Compound	Symmetry	Case	Method	Remark	Result
polar orthorhombic Hf$_{0.5}$Zr$_{0.5}$O$_2$ (space group Pca2_1) with 3.12% of the cations replaced by Sr and 6.25% by Ta	-	stress-free, one quasi-random Zr15Hf14Ta2SrO64 cell, uniform polarization reversal with oxygen crossing the cation planes, through Pbcm	HSE06 on r²SCAN+rVV10 geometries	not checked against measurements	energy barrier to polarisation reversal, ΔE$_b$ 169.6 meV per formula unit
aluminum nitride (AlN)	P6$_3$mc, No. 186	O_N at a perfect a-type screw dislocation in the basal plane, Burgers vector 1/3⟨11-20⟩, line along ⟨11-20⟩, core structure: shuffle set, in the middle of a six-membered ring, one defect per 12.4 Å of line	dielectric-dependent r²SCAN hybrid on r²SCAN geometries	the same calculation in r2SCAN missed its lab check in Si	binding energy to the dislocation in charge state +1 (positive = attractive) 0.69 eV
monoclinic HfO$_2$(001) hydroxylated to 7.6 bridged OH groups/nm²	-	O atom (in Cl2HHfO; bonded to H and Hf, and to Hf of the surface) of the adsorbed product of the step O-HfCl3* + H2O → O-HfCl2(OH)* + HCl (earlier: HfCl4 binds at O-H and loses Cl as HCl), coverage 0.95 per nm²	r²SCAN+rVV10	the product may have lower forms	bonded O–H distance 0.96 Å; bonded O–Hf distance 2.04 Å; O–Hf bond length to the surface 2.19 Å; height above the topmost non-hydrogen atom of the adsorbate-free surface 0.8 Å
amorphous HfO2 on amorphous InGaZnO4	-	O atom (bonded to 1 H at 0.97 Å and 2 Hf at 2.09 to 2.22 Å; bonded to the added H; 6.0 Å into the amorphous HfO2 from the interface) at an O vacancy with added 2 H (charge +4; 5.3 Å into the amorphous HfO2 from the interface) in a stack	PBEsol ΔSCF on HSE06 geometries	atoms' shifts narrowly missed their lab check; one small model of the interface; includes a wider rearrangement of the stack; the passivant doesn't stay bonded at the defect	change in the same atom's O 1s binding energy on introducing the defect 2.07 eV; initial-state O 1s binding energy shift relative to the same atom in the defect-free structure 1.35 eV; O 1s chemical shift due to final-state effects, relative to the same atom in the defect-free system 0.72 eV
3C-gallium phosphide	-	Re substitutional on Ga (Re$_{Ga}$), net spin 0 μB at charge 0 and 1 μB at charge -1	HSE06 hybrid DFT	from an extrapolated curve; such barriers missed their lab check, and real ones can be far lower	classical e⁻ capture barrier (CCD curve crossing, q$_{initial}$ = 0) 0.15 eV
gaseous Nb(SiMe3)F4⁺	-	doublet, rearranged, cation of: tetrafluoro(trimethylsilyl)niobium	ωB97X-D3(BJ)	-	interatomic distance d(Nb-Si) 3.614 Å; shortest niobium–fluorine distance 1.821 Å
bare Ir(111)	-	ordered monolayer of the alcohol C12H26O (R-OH → RO* + ½ H2, R = dodecyl), 5.24 molecules per nm², 1 per cell	rev-vdW-DF2	this kind of calculation missed its lab check; such tilts were far too large	angle between the chain axis and the surface normal 4 degrees
Cu2O	Pn-3m	Mg on Cu's site, net spin 0 μB at charge +1 and 1 μB at charge 0	DD-r²SCAN	it has rearranged away from the named sites	donor level (+/0) above E$_v$ 1.51 eV; donor level (+/0) below E$_c$ 0.64 eV
magnesium aluminate spinel	-	Sn substitutional on Mg (Sn$_{Mg}$)	HSE06 hybrid DFT	-	luminescence band width at room temperature for capture of a hole by the defect with charge +1 0.82 eV
carbon (C)	Fd$\bar{3}$m, No. 227	Be-C pair (Be$_{C}$–C$_{i}$), charge -1, spin 1/2, about C1 symmetry, nucleus: C with 4 C at 1.45 to 1.58 Å, 2.15 Å from the atom with the most spin	r²SCAN on HSE06 geometries	this charge is never the stable one; in a test radical the isotropic part was over 25% off the all-electron value	isotropic ¹³C hyperfine coupling constant 80.6 MHz; dipolar ¹³C hyperfine coupling constant T (A∥ = a$_{iso}$ + 2T) 5.52 MHz
α-Al2O3	R-3c	Y on Al's site next to a vacancy of O, net spin 1 μB at charge +1 and 0 μB at charge 0	DD-r²SCAN	such values missed their lab check	ΔE$_{rel}$ at q = +1, initial geometry q = 0 1.51 eV; electron–phonon coupling strength (Huang–Rhys factor) in charge state +1, from the geometry of charge state 0 22; accepting-mode phonon energy ħΩ for charge state +1, along the +1/0 configuration coordinate 60 meV; ΔE$_{rel}$ at q = 0, initial geometry q = +1 1.47 eV; electron–phonon coupling strength (Huang–Rhys factor) in charge state 0, from the geometry of charge state +1 21; accepting-mode phonon energy ħΩ for charge state 0, along the +1/0 configuration coordinate 61 meV
oxygen vacancy (V_O) close to the interface of ZnO(11$\bar{2}$0) with amorphous Al$_2$O$_3$	-	1.3 Å into the amorphous Al2O3 from interface 2, at a site bonded to 2 Al + 1 Zn, Fermi level at the VBM of ZnO, against O2 molecules	HSE06 hybrid DFT	one site in one model; not checked against measurements	E^f (q = 0) 5.32 eV
amorphous multicomponent oxide with In, Ga and Zn cations in a mole ratio of 1:3:2	-	O atom (neighbours Ga at 1.83 Å (which has 4 O), Ga at 1.88 Å (4 O), Zn at 2.03 Å (4 O)), defect-free, quenched sample 6, 1 eV broadening, energy scale calibrated to ZnO's measured peak	LAK with a full core hole on r²SCAN geometries	not checked against measurements; a learned potential made the glass	O K-edge σ$_{abs}$ at peak 1 of 3 1.24 Mb; O K-edge XAS peak cross-section (peak 2 of 3) 1.21 Mb; O K-edge XANES intensity at the top of peak 3 of 3 (as a cross section) 0.53 Mb
amorphous In-Zn oxide (In:Zn = 2:1)	-	O atom (bonded to 2 In and 1 Zn; to 2 In and 2 Zn without the defect; 3.01 Å from the defect) at an O vacancy (charge 0; the missing O was bonded to 3 In; nearest metals In at 1.3 Å, In at 1.7 Å, In at 3.4 Å, Zn at 3.5 Å and In at 3.5 Å)	HSE06 on r²SCAN geometries	such values missed their lab check; a learned potential made the glass; the structure isn't a minimum in HSE06; it may ionize in a larger cell; includes a lasting rearrangement of the glass	C_Q (e²qQ/h) of ¹⁷O 3.81 MHz
CH$_3$CH(CH$_3$)OH adsorbate on Ru(0001) predosed with 1.3 dmbd per square nanometre	-	1.59 nm² cell, dmbd: 2,3-dimethylbutadiene	rev-vdW-DF2	this method missed its lab check on clean surfaces; the clean surface's cell may differ in width	adsorption energy penalty vs. the clean surface (positive = weaker binding) 0.10 eV
bare Ta(110) surface	-	reaction ZnEt* → Zn* + Et* (further dissociation; following ZnEt2 → ZnEt* + Et*; the grafted Zn is bonded to three Ta of the surface), 1.23 nm² cell	RPBE//r²SCAN+rVV10	not checked against measurements	activation barrier 0.81 eV; reverse barrier 0.47 eV
amorphous multicomponent oxide with In, Ga and Zn cations in a mole ratio of 4:1:1	-	O atom (bonded to 1 In, 2 Ga and 1 Zn at 1.86 to 2.15 Å), defect-free, quenched sample 6	r²SCAN with semicore states	such values missed their lab check; a learned potential made the glass	C_Q (e²qQ/h) of ¹⁷O -2.05 MHz
extra hydrogen atom in an interstitial position near the boundary between HfO$_2$/SiO$_2$ and the (001) face of Si$_{0.75}$Ge$_{0.25}$ strained to match silicon	-	1.4 Å into the amorphous SiO2 from interface 1, the upper (001) face of Si0.75Ge0.25 against SiO2, bonded to 2 Si at charge +1, bonded to 1 Si at charge -1, Fermi level at the VBM of Si0.75Ge0.25, against H2 molecules	r2SCAN meta-GGA	one site in one model; its rebonding leaves an atom further out short of a bond; not checked against measurements	E^f (q = 0) 0.97 eV; E^f (q = -1) 1.45 eV
Si-rich a-SiN:H with 13 at.% H (Si$_{52}$N$_{56}$H$_{16}$ model)	-	reaction Si-H + H2 → Si-H + H2 of one molecule with one Si-H bond, at one 1.46 Å bond picked as typical, with the attacked Si bonded to 1 H, 2 N and 1 Si, and the leaving H to 1 Si	r²SCAN+rVV10	the glass is a bond-switching model; an exchange, so it measures only a rearrangement of the glass	ZPE-corrected minus uncorrected reaction energy (relative to the free gas and the empty glass, by-product released to the gas phase) 0.00 eV
amorphous indium-gallium oxide (1:1 In:Ga)	-	Ga atom (bonded to 4 O; 2.80 Å from the defect) at an O vacancy (charge +2; the missing O was bonded to 1 In and 2 Ga; nearest metals In at 2.2 Å, Ga at 2.4 Å, Ga at 2.8 Å, In at 2.9 Å and In at 3.4 Å)	HSE06 on r²SCAN geometries	such values missed their lab check; a learned potential made the glass; includes a lasting rearrangement of the glass	C_Q(⁷¹Ga) 20.3 MHz
H$_3$O⁺-mediated W–O bond hydrolysis in WO$_2$(OH)–OWO$_2$OH (WO$_3$ cluster model) in aqueous solution	-	4 further explicit waters, etchant at 1 mol/L, hydrolysis	ωB97M-V/SMD//B3LYP-D4	this method missed its lab check; the change with temperature is unreliable; the vibrations don't confirm a saddle; the metal has fewer neighbors than in many solids, so may react far more easily than its film; the metal may hold too few waters; ωB97M-V's barriers on metals are below measured ones; forms with a further bridge, which can be much lower, were left out	ΔG‡ at 80 °C (maximum rise in G from the reactants or any prior minimum) 42.5 kJ mol⁻¹; base-10 logarithm of the per-bond Eyring rate in s⁻¹ at 80 °C and an etchant concentration of 1 mol L⁻¹ 6.6; ΔG‡ at 160 °C (maximum rise in G from the reactants or any prior minimum) 43.3 kJ mol⁻¹; base-10 logarithm of the per-bond Eyring rate in s⁻¹ at 160 °C and an etchant concentration of 1 mol L⁻¹ 7.7
homogeneous gas reaction SiH(CH$_3$)$_3$ + SiF$_2$ → CH$_3$Si(CH$_3$)$_2$SiHF$_2$ (bond insertion)	-	-	transition-state theory with Eckart tunneling on ωB97M-V//ωB97X-D3(BJ)	this method missed its lab check on rates; may be far slower at low pressure	log₁₀ of the rate coefficient in cm³ molecule⁻¹ s⁻¹ at 100 °C in the high-pressure limit -28.7; log₁₀ of the rate coefficient in cm³ molecule⁻¹ s⁻¹ at 200 °C in the high-pressure limit -25.6; log₁₀ of the rate coefficient in cm³ molecule⁻¹ s⁻¹ at 300 °C in the high-pressure limit -23.6; log₁₀ of the rate coefficient in cm³ molecule⁻¹ s⁻¹ at 400 °C in the high-pressure limit -22.1
isolated Cr adatom at a close-packed step edge of Al(100)	-	-	r²SCAN+rVV10	-	step-foot site energy referenced to the terrace -0.382 eV
amorphous indium-zinc oxide (1:1 In:Zn)	-	Zn atom (bonded to 4 O; 3.31 Å from the defect) at an O vacancy (charge 0; the missing O was bonded to 3 In and 1 Zn; nearest metals Zn at 1.6 Å, In at 2.0 Å, In at 2.0 Å, In at 2.9 Å and In at 3.1 Å)	HSE06 on r²SCAN geometries	such values missed their lab check; a learned potential made the glass; the sign means little, as η is near 1	zinc-67 quadrupolar coupling C_Q -17.0 MHz